r2SCAN gives Ho₄Co₃Ga₁₆ [P4/mmm, tetragonal] a ΔEf of -0.52 eV/atom.

r²SCAN+rVV10 predicts that (C₈H₁₄N₂)Br₂ [P1̄, triclinic] has a ΔEf of -0.24 eV/atom.